tetragonal Ag1 Li1 (No. 123); PBE (remark: doubtful: the cell and its end members may not have kept one structure); enthalpy of mixing ΔH_mix with respect to pure Fm-3m lithium and Fm-3m silver -226.5 meV atom⁻¹